Calculated properties

| Compound | Symmetry | Method | Magnetic moment per atom [μB per atom] |
|---|---|---|---|
| Pb2TeI2 | No. 166 | rev-vdW-DF2 | 0.00 |
| CrVO4 | No. 65 | DFT (r2SCAN) | 0.50 |